Calculated properties

triclinic Na15W4O20 [P-1, triclinic]
functional: r²SCAN+U
formation energy: -2.1 eV/atom

orthorhombic BaNi2P4
functional: r²SCAN
formation energy: -0.8 eV/atom

hexagonal ThCo [P63/mmc, hexagonal]
functional: r²SCAN+rVV10
formation energy: -0.1 eV/atom

monoclinic ScHf3N5 [Cm, monoclinic]
functional: r²SCAN
formation energy: -2.0 eV/atom

trigonal LuZr2As3 [P-3m1, trigonal]
functional: r²SCAN
formation energy: -1.4 eV/atom

tetragonal BaAl5Si2 [P4/mmm, tetragonal]
functional: PBEsol
formation energy: -0.1 eV/atom

hexagonal Ti4C3As [P63/mmc, hexagonal]
functional: PBEsol
formation energy: -1.0 eV/atom

tetragonal CsTaWN4 [I-4, tetragonal]
functional: r²SCAN+rVV10
formation energy: -0.9 eV/atom

RhTe [P-3m1]
functional: PBEsol
formation energy: -0.2 eV/atom

orthorhombic Ac3GaN4 [Pnma, orthorhombic]
functional: r²SCAN+rVV10
formation energy: -1.1 eV/atom

orthorhombic LaZrO3 [Pnma, orthorhombic]
functional: r²SCAN
formation energy: -3.5 eV/atom

monoclinic KSrRh3PtBi4 [Pm, monoclinic]
functional: r²SCAN+rVV10
formation energy: -0.4 eV/atom

tetragonal Ba3SiO4 [I4/mcm, tetragonal]
functional: r²SCAN
formation energy: -2.8 eV/atom

hexagonal Mn2SbTe [P-6m2, hexagonal]
functional: r²SCAN
formation energy: -0.3 eV/atom

monoclinic Rb4Sn2Te7 [C2, monoclinic]
functional: r²SCAN+rVV10
formation energy: -0.7 eV/atom

PrZr2Ir2 [I4/mmm]
functional: r²SCAN
formation energy: -0.8 eV/atom

monoclinic Y4MgW2O12 [C2/m, monoclinic]
functional: r²SCAN
formation energy: -3.2 eV/atom

triclinic GdBi30CrSe40S8 [P1, triclinic]
functional: r²SCAN+rVV10
formation energy: -0.4 eV/atom

Eu3ClF6 [P63/m]
functional: r²SCAN
formation energy: -4.0 eV/atom

monoclinic CaBiGe(OH)Se3 [C2/m, monoclinic]
functional: r²SCAN+rVV10
formation energy: -1.0 eV/atom

Ti2SiTe6 [P-31m]
functional: r²SCAN+rVV10
formation energy: -0.5 eV/atom

triclinic Bi12IrTa2ReO28 [P1, triclinic]
functional: HSE06
formation energy: -1.4 eV/atom

tetragonal CaMgTe2 [I-42d, tetragonal]
functional: r²SCAN+rVV10
formation energy: -1.3 eV/atom

orthorhombic BaSrTeO5 [Pnma, orthorhombic]
functional: r²SCAN
formation energy: -2.3 eV/atom

monoclinic Hf3Si3SbAs2 [C2/m, monoclinic]
functional: r²SCAN
formation energy: -0.7 eV/atom

monoclinic Ga2O3
functional: r²SCAN
formation energy: -2.1 eV/atom
observed: formation enthalpy = -2.24 eV/atom (298 K)

monoclinic ZnAl2Ge3Te3 [C2/m, monoclinic]
functional: r²SCAN
formation energy: -0.3 eV/atom

monoclinic Mg5FeO6 [C2/m, monoclinic]
functional: r²SCAN+U
formation energy: -2.8 eV/atom

tetragonal TlIn30TcO32 [P4mm, tetragonal]
functional: r²SCAN
formation energy: -1.5 eV/atom

triclinic Ti2Sb3S4 [P-1, triclinic]
functional: r²SCAN+D4
formation energy: -1.0 eV/atom

monoclinic HgGa2O4 [C2/m, monoclinic]
functional: r²SCAN
formation energy: -1.6 eV/atom

monoclinic Rh7CuGe8 [Pm, monoclinic]
functional: r²SCAN
formation energy: -0.5 eV/atom